| compound | symmetry | theory | formation energy [eV per atom] |
|---|---|---|---|
| Zr4H3F | I-42m | PBEsol | -0.9 |